DFT results

Compound & Symmetry & Case & Theory & Remark & Defect formation enthalpy ΔH_f [eV] \\
\hline
SrRhO6At & P312, #149 & neutral strontium self-interstitial, relative to the pure elements, supercell of 27 atoms & r²SCAN & - & -3.01 \\
potassium tantalum lead oxide K3Ta2PbO9 & P-3m1, #164 & neutral antisite lead on the tantalum sublattice, relative to the pure elements, supercell of 30 atoms & PET-OMAD-S (machine-learned potential) & - & 10.29 \\
intermetallic RuNi6Zn & P4/mmm, #123 & neutral zinc monovacancy, relative to the pure elements, supercell of 32 atoms & PET-OMat-S (machine-learned potential) & - & 2.16 \\
Li2TeI6 & - & neutral Li-on-Te antisite in a sheet, 63-atom cell, from the pure elements & WC & doubtful: it includes the strain energy of another functional's geometry & 0.94 \\
calcium gold germanide CaAu6Ge2 & P4/mmm, #123 & neutral gold monovacancy (14-fold site), relative to the pure elements, supercell of 36 atoms & HSE06 & doubtful: it includes the strain energy of another functional's geometry & 0.60 \\
Nb2WMoSe8 & P3m1 & neutral Se vacancy (site 7 of 8), 36-atom cell, from the pure elements & HSE06 & doubtful: it includes the strain energy of another functional's geometry & 2.17 \\
tungsten molybdenum tin sulfide WMo2SnS8 & P-6m2, #187 & neutral sulfur monovacancy (site 3 of 4), relative to the pure elements, supercell of 48 atoms & r²SCAN+D3(BJ) & - & 3.71 \\
ordered Si0.5Ge0.5 & R3, #146 & neutral germanium monovacancy (next to 4 Si), Si-rich case, periodic cell with 32 atoms & r²SCAN & - & 2.15 \\